scalar-relativistic r2SCAN gives a pair of neutral S and Zr atoms in vacuum (lowest electronic state found) a HOMO energy at 1.8 Å of -3.62 eV and a HOMO energy at 2 Å of -4.02 eV. r2SCAN+rVV10 predicts that the band of the bend of CH bonded to two C and Hf (mixed with the C-C stretch of CH bonded to two C and Hf; the 2nd highest in wavenumber of 5 such; 2 modes per cell) at the reacting site before the step O-H* + O-Hf(C5H5)(NMe2)2* → (O)2Hf(C5H5)(NMe2)* + HNMe2 (earlier: HfCp(NMe2)3 binds at O-H and loses NMe2 as HNMe2) on amorphous SiO2 with 4.1 OH per nm² (1.5 nm² cell) (remark: such values missed their lab check in r2SCAN+rVV10; one small patch, and a learned potential made the glass) has an intensity-weighted mean harmonic frequency of 1086 cm⁻¹.